First-principles data

At the r2SCAN level, orthorhombic CaPt2Al4 in No. 62 shows a PDOS(EF) of calcium 3d orbitals per eV per atom of Ca of 0.38, a PDOS(EF) of platinum 5d orbitals per eV per atom of Pt of 0.17 and a PDOS(EF) of aluminum 3p orbitals per eV per atom of Al of 0.34.

At the r2SCAN level, monoclinic Pt6Zn3Ga in No. 11 shows a PDOS(EF) of platinum 5d orbitals per eV per atom of Pt of 0.38, a PDOS(EF) of zinc 3d orbitals per eV per atom of Zn of 0.010, a PDOS(EF) of gallium 4s orbitals per eV per atom of Ga of 0.063 and a PDOS(EF) of gallium 4p orbitals per eV per atom of Ga of 0.22.

At the r2SCAN level, ScHfIrPd in F-43m shows a PDOS(EF) of scandium 3d orbitals per eV per atom of Sc of 0.56, a PDOS(EF) of hafnium 5d orbitals per eV per atom of Hf of 0.70, a PDOS(EF) of iridium 5d orbitals per eV per atom of Ir of 0.25 and a PDOS(EF) of palladium 4d orbitals per eV per atom of Pd of 0.27.

At the r2SCAN level, monoclinic YAu3Ga2 in No. 12 shows a PDOS(EF) of yttrium 4d orbitals per eV per atom of Y of 0.63, a PDOS(EF) of gold 5d orbitals per eV per atom of Au of 0.091, a PDOS(EF) of gallium 4s orbitals per eV per atom of Ga of 0.042 and a PDOS(EF) of gallium 4p orbitals per eV per atom of Ga of 0.40.

According to r2SCAN, tetragonal Sr2Zn4In3Ge in No. 115 has a PDOS(EF) of strontium 4d orbitals per eV per atom of Sr of 0.40, a PDOS(EF) of zinc 3d orbitals per eV per atom of Zn of 0.012, a PDOS(EF) of indium 5s orbitals per eV per atom of In of 0.061, a PDOS(EF) of indium 5p orbitals per eV per atom of In of 0.55, a PDOS(EF) of germanium 4s orbitals per eV per atom of Ge of 0.076 and a PDOS(EF) of germanium 4p orbitals per eV per atom of Ge of 0.47.

At the r2SCAN level, orthorhombic Ir6CuGa5 in No. 65 shows a PDOS(EF) of iridium 5d orbitals per eV per atom of Ir of 0.26, a PDOS(EF) of copper 3d orbitals per eV per atom of Cu of 0.22, a PDOS(EF) of gallium 4s orbitals per eV per atom of Ga of 0.008 and a PDOS(EF) of gallium 4p orbitals per eV per atom of Ga of 0.073.

At the r2SCAN level, monoclinic Pd2PbBi in No. 8 shows a PDOS(EF) of palladium 4d orbitals per eV per atom of Pd of 0.20, a PDOS(EF) of lead 6s orbitals per eV per atom of Pb of 0.054, a PDOS(EF) of lead 6p orbitals per eV per atom of Pb of 0.34, a PDOS(EF) of bismuth 6s orbitals per eV per atom of Bi of 0.055 and a PDOS(EF) of bismuth 6p orbitals per eV per atom of Bi of 0.42.

At the r2SCAN level, VFe4Ge in C2/m shows a PDOS(EF) of vanadium 3d orbitals per eV per atom of V of 0.75, a PDOS(EF) of iron 3d orbitals per eV per atom of Fe of 0.58, a PDOS(EF) of germanium 4s orbitals per eV per atom of Ge of 0.050 and a PDOS(EF) of germanium 4p orbitals per eV per atom of Ge of 0.13.

According to r2SCAN, rhombohedral Ti4MoC5 in No. 166 has a PDOS(EF) of titanium 3d orbitals per eV per atom of Ti of 0.22, a PDOS(EF) of molybdenum 4d orbitals per eV per atom of Mo of 0.53 and a PDOS(EF) of carbon 2p orbitals per eV per atom of C of 0.13.

According to r2SCAN, TiCoPt6 in P4/mmm has a PDOS(EF) of titanium 3d orbitals per eV per atom of Ti of 0.39, a PDOS(EF) of cobalt 3d orbitals per eV per atom of Co of 0.48 and a PDOS(EF) of platinum 5d orbitals per eV per atom of Pt of 0.73.

According to r²SCAN+rVV10, triclinic RhBi2 has a PDOS(EF) of rhodium 4d orbitals per eV per atom of Rh of 0.17, a PDOS(EF) of bismuth 6s orbitals per eV per atom of Bi of 0.013 and a PDOS(EF) of bismuth 6p orbitals per eV per atom of Bi of 0.16.

At the r²SCAN+rVV10 level, orthorhombic Sn2Se2S in No. 71 shows a PDOS(EF) of tin 5s orbitals per eV per atom of Sn of 0.25, a PDOS(EF) of tin 5p orbitals per eV per atom of Sn of 0.094, a PDOS(EF) of selenium 4p orbitals per eV per atom of Se of 0.33 and a PDOS(EF) of sulfur 3p orbitals per eV per atom of S of 0.26.

At the r2SCAN level, tetragonal VAu6Zn in No. 123 shows a PDOS(EF) of vanadium 3d orbitals per eV per atom of V of 1.29, a PDOS(EF) of gold 5d orbitals per eV per atom of Au of 0.088 and a PDOS(EF) of zinc 3d orbitals per eV per atom of Zn of 0.002.

According to r2SCAN, VCoIr6 in P4/mmm has a PDOS(EF) of vanadium 3d orbitals per eV per atom of V of 0.79, a PDOS(EF) of cobalt 3d orbitals per eV per atom of Co of 1.25 and a PDOS(EF) of iridium 5d orbitals per eV per atom of Ir of 0.62.

According to r2SCAN, SrCuAuSn2 in I-4m2 has a PDOS(EF) of strontium 4d orbitals per eV per atom of Sr of 0.31, a PDOS(EF) of copper 3d orbitals per eV per atom of Cu of 0.11, a PDOS(EF) of gold 5d orbitals per eV per atom of Au of 0.091, a PDOS(EF) of tin 5s orbitals per eV per atom of Sn of 0.046 and a PDOS(EF) of tin 5p orbitals per eV per atom of Sn of 0.40.

According to r²SCAN+rVV10, Ba5PdI4 in C2/m has a PDOS(EF) of barium 5d orbitals per eV per atom of Ba of 0.58, a PDOS(EF) of palladium 4d orbitals per eV per atom of Pd of 0.082 and a PDOS(EF) of iodine 5p orbitals per eV per atom of I of 0.028.